DFT-PBE run on GeSiO4 (P21/c) finished: directional harmonic mean hole mass ⟨1/m_h*⟩⁻¹ = 1.379 m₀
DFT-PBEsol run on chalcopyrite cadmium tin phosphide (I-42d) finished: directional harmonic mean hole mass ⟨1/m_h*⟩⁻¹ = 0.088 m₀
DFT-PBEsol run on Ta4Nb2O15 (Cm) finished: directional harmonic mean hole mass ⟨1/m_h*⟩⁻¹ = 2.043 m₀, formation energy referenced to the Cm phases of Ta2O5 and Nb2O5 = 3.051 meV atom⁻¹
DFT (LDA) run on lead iodide (PbI2) (Cmce), freestanding sheet, 2L (remark: doubtful) finished: directional harmonic mean hole mass ⟨1/m_h*⟩⁻¹ = 1.121 m₀